When Ir/Ti(0001) (single adatom, 1.5% biaxial compression) is calculated with RPBE (remark: the same calculation in r2SCAN+rVV10 missed its lab check on metal adatoms), the ΔE_ads from the free atom (negative = exothermic) is -7.674 eV.
When the reaction Zr(OCH3)3* + F* + Si(CH3)3(OCH3)(g) → Zr(OCH3)4* + SiF(CH3)3(g) at a top Zr atom (originally bonded to 6 F) on (100) surface of β-ZrF4 (surface area of 1.54 nm² per cell) is calculated with rev-vdW-DF2//r²SCAN+rVV10 (remark: not checked against measurements; a state may be metastable), the ΔE of ligand uptake is 0.00 eV.